the gas-phase ligand exchange Al(CH3CH(CH3)O)(CH3)2 + SiCl(CH3)3 → Al(CH3)2Cl + Si(CH3)3(OCH(CH3)2); ωB97X-D3(BJ); Al-O distance (reacting bond in the first reactant) 1.70 Å; Al-O Mayer bond order (reacting bond in the first reactant) 1.14; Hirshfeld charge on the Al in the first reactant 0.61 e; Si-Cl distance (reacting bond in the second reactant) 2.08 Å; Si-Cl Mayer bond order (reacting bond in the second reactant) 1.09; Hirshfeld charge on the Si in the second reactant 0.39 e
intermediate of the gas-phase ligand exchange Co(acac)2 + AlH(CH3)2 → CoH(acac) + Al(acac)(CH3)2, quartet, with both the old and the new bonds; acac: acetylacetonate; ωB97X-D3(BJ); Al-O distance (bond that the reaction forms) 1.85 Å; Al-O Mayer bond order (bond that the reaction forms) 0.58
transition state 2 of the aqueous-phase AlCl₂(H₂O)-OAl(OH)₂(H₂O) + HCl reaction (Al–O scission, cluster model of Al₂O₃), 3 further explicit waters, etchant at 1 mol/L, its parts already together, a path on which the metal first binds the new group; at this point: Al-O breaks; B3LYP-D4/C-PCM; Al-O distance (bond to the leaving group) 3.024 Å; magnitude of the imaginary frequency 67 cm-1